Calculated properties

Crystal & System & Functional & Unit-cell edge length a [Å] & Average nearest-neighbor distance [Å] & Separation of the outermost nuclei along the surface normal [Å] & Distance between the centres of the two layers [Å] \\
\hline
WTe₂ (tungsten(IV) telluride) & two-dimensional (2D) nanosheet, bilayer, 0° twist, Te atop Te & rev-vdW-DF2 & 3.546 & 2.741 & 11.50 & 7.853 \\